Calculated properties

[r2SCAN+rVV10] polar orthorhombic (Pca21) Hf0.75Zr0.25O2 with Ti on 3.12% of the cation sites, σ = 0, single SQS configuration, Hf23Zr8TiO64: average Bader charge of Ti = 2.36 e, average Bader charge of Hf = 2.73 e, average Bader charge of Zr = 2.69 e, average Bader charge of O = -1.35 e